Simulation summary

Q: What does PBEsol give for Br-terminated Si-face 3C-SiC(111) under −1.03% strain?
A: The grafting energy E_graft is 0.272 eV per site.

Task: estimate the PBE result for tantalum monoboride (#63).
Answer: magnetization M 0.00 μ_B/atom

Task: estimate the LDA result for Lu2Pd2Sm (#148) (compare: mixture) (remark: 4f levels left out).
Answer: DFT-LDA atomic volume 21.92 Å3/atom and formation energy in the local density approximation -0.684 eV per atom

Task: estimate the VASP (PBE, rigid bands) result for H|Si3|Cl at −2.5% strain with 16×10¹² electrons per cm².
Answer: Stark-effect gap shift ΔE_g -45 meV, V_gate 2.35 V and SiO₂-equivalent thickness of the total gate capacitance 1.71 nm